First-principles data

DFT-r2SCAN run on CeGeO8Zr2 (I-42m, no. 121) finished: volumetric mass density = 6.15 g cm⁻³, formation energy with respect to competing phases = 38 meV atom⁻¹, atomisation energy per atom = 6.72 eV/atom